With r2SCAN, we obtain for Zr3Co (space group Pnma) a ΔE_f of -0.12 eV atom⁻¹.